Within AM05, güggenite (MgCu2O3) (+3% shear strain between [100] and [001]) is found to have a density of states within about 0.4 eV of the Fermi energy of 0.372 states/eV per atom, a strain energy per atom of 1.563 meV per atom and a shear stress of 1.662 GPa.

the Sc-Ti-Pd compound ScTiPd6 [P4/mmm] (-2% biaxial strain in the (001) plane) was studied in PET-OMat-S (machine-learned potential), where its average volume per atom equals 15 Å^3/atom.

Within hybrid DFT (HSE06), the Co-Cu-Au-Ni compound CoCuAuNi2 [P4mm] (+1.6% biaxial strain in the (001) plane) (remark: doubtful) is found to have a strain energy per atom of -17.02 meV per atom and an average in-plane stress (tensile positive) of 0.450 GPa.

Within DFT-PBEsol, the Au-Pb compound Au2Pb5 [R-3m] is found to have a density of states within about 0.2 eV of the Fermi energy of 0.522 states/eV per atom, a G_VRH of 8.20 GPa, a Young's modulus E in the Hill approximation of 23.48 GPa, an elastic stiffness coefficient c11 of 66.36 GPa, an elastic stiffness coefficient c12 of 50.55 GPa and an elastic stiffness coefficient c13 of 53.54 GPa.

Within hybrid DFT (HSE06), the Sc-Ta-Nb compound ScTa6Nb2 [P-3m1] (remark: doubtful) is found to have a density of states within about 0.2 eV of the Fermi energy of 0.797 states/eV per atom.

Within TPSS, Hf3GaC (hafnium gallium carbide) [Pm-3m] is found to have a ΔH_f of -0.6 eV per atom.

Within HLE16, CrRuP (chromium ruthenium phosphide) [Pnma] (+0.8% biaxial strain in the (001) plane) is found to have a largest local magnetic moment (spin contribution) of 4.005 μB.

ordered Mn8Si0.5Ge0.5 [C2/m] was studied in hybrid DFT (HSE06), where its density of states within about 0.4 eV of the Fermi energy equals 0.582 states/eV per atom.

Within rev-vdW-DF2, InB3N2As2 [P-6m2] is found to have a ΔH_f of 2.2 eV per atom.

Within hybrid DFT (HSE06), Al8N4AsP3 [Cm] (+2.25% uniaxial strain along [010]) is found to have an average volume per atom of 15 Å^3/atom.

the Ir-Ni-Cu compound IrNi3Cu2 [P-3m1] was studied in hybrid DFT (HSE06), where its magnetic moment per atom equals 0.7 μ_B/atom.

Within DFT (LDA), Ba2HgMoO6 (barium mercury molybdenum oxide) [Fm-3m] is found to have a lowest zone-center optical phonon frequency (negative if imaginary) of -145.9 cm-1, a strong-absorption onset (α = 10 μm⁻¹) of 3.318 eV, an optical reflectivity at a wavelength of 589 nm of 23.77 %, a refractive index at a wavelength of 589 nm of 2.893, an absorption index k at 589 nm of 0.156 and a refractive index at a wavelength of 193 nm of 2.106.

Mo3Si5Ge [C2] was studied in hybrid DFT (HSE06), where its electron effective mass m* equals 0.42 m₀.

Within HSEsol, the Cu-Ag-Al compound Cu4AgAl5 [P4/mmm] (remark: doubtful: it relaxed to a cell whose proportions differ from the given one's by over 8%) is found to have a density of states within about 0.2 eV of the Fermi energy of 0.249 states/eV per atom.

Within DFT-PBEsol, TaNiPt [C2/m] is found to have a density of states within about 0.4 eV of the Fermi energy of 0.499 states/eV per atom.

Within DFT (r2SCAN), BaPb4Se5 [Immm] is found to have an average volume per atom of 31 Å^3/atom.

Within PET-OMat-S (machine-learned potential), the Ca-Cd-Cu compound Ca2Cd3Cu2 [C2/m] is found to have a ΔH_f of -0.2 eV per atom.

Within optB86b-vdW, AuSn4Sb (gold tin antimonide) [R-3m] is found to have a density of states within about 0.2 eV of the Fermi energy of 0.441 states/eV per atom.

Within DFT (r2SCAN), the Mo-Pt compound MoPt3 [P63/mmc] is found to have a density of states within about 0.2 eV of the Fermi energy of 0.676 states/eV per atom, a G_VRH of 106.0 GPa, a Young's modulus E in the Hill approximation of 283.0 GPa, an energy difference ΔE with respect to the Pmmn phase of 52.36 meV per atom, a VRH Poisson's ratio of 0.335 and a longitudinal acoustic velocity (polycrystalline average) of 4.796 km s⁻¹.

Within hybrid DFT (HSE06), the Fe-Al-Sn compound Fe2Al3Sn [Fd-3m] is found to have a density of states within about 0.4 eV of the Fermi energy of 0.422 states/eV per atom.

Within SevenNet-l3i5+D3(BJ) (machine-learned potential), Ba4Ga6O12S [I-43m] (remark: without LO-TO splitting) is found to have a highest Γ-point phonon frequency of 783 cm-1.

Within hybrid DFT (HSE06), Ti3MoSi4 [Pmmm] (-1.5% biaxial strain in the (001) plane) is found to have a calculated VBM–CBM gap of 0.0 eV.

Within HSEsol, the Ti-Ru-Zn compound Ti3RuZn2 [P4/mmm] (+3% uniaxial strain along [001]) is found to have a calculated VBM–CBM gap of 0.0 eV.

Within DFT (r2SCAN), NiAs-type AlP (-1.5% biaxial strain in the (11-20) plane) is found to have an average volume per atom of 16 Å^3/atom.

C2H6O6 [P21/c] (at 6 GPa) was studied in r2SCAN+D3(BJ) (remark: doubtful), where its directionally averaged hole effective mass (harmonic mean) equals 1.488 m₀.

Within DFT (r2SCAN), PbSn2ZnTe4 (lead tin zinc telluride) [Pmm2] (at 1.5 GPa) (remark: doubtful) is found to have a refractive index at a wavelength of 589 nm of 4.590.

the Zr-Cr-W compound ZrCrW [P-4m2] was studied in DFT (r2SCAN), where its density of states within about 0.4 eV of the Fermi energy equals 0.661 states/eV per atom.

Ag5CoSn2 [R3m] was studied in hybrid DFT (HSE06) (remark: doubtful), where its average volume per atom equals 19 Å^3/atom.

Within DFT-PBEsol, ordered Zn0.5Hg0.5Se0.5Te0.5 [P3m1] is found to have a ΔH_f of -0.3 eV per atom.

the Gd-Pd-Ga compound GdPd2Ga3 [P6/mmm] was studied in hybrid DFT (HSE06), where its magnetic moment per atom equals 1.2 μ_B/atom.

ordered W0.5Mo0.5AsBr [P3m1] (-1% biaxial strain in the (0001) plane) was studied in PET-MAD-S 1.6+D3(BJ) (machine-learned potential), where its average volume per atom equals 21 Å^3/atom.

tetragonal CaTiO3 [I4/mcm] was studied in DFT-PBEsol, where its lowest zone-center optical phonon frequency (negative if imaginary) equals -102.7 cm-1, its one-third of the trace of the high-frequency dielectric tensor equals 6.360, its n_∞ (orientational average) equals 2.522 and its linear birefringence (e-ray index minus o-ray index) equals 0.013. Experiment gives CaTiO3 (Pnma) an electronic permittivity of 6 (300 K). Experiment gives CaTiO3 (perovskite, Pnma) a size of the birefringence of 0.017 (at 589 nm). Experiment gives CaTiO3 (perovskite, optically isometric) a refractive index of 2.38 (at 589 nm, stabilised by a few per cent calcium aluminate in solid solution).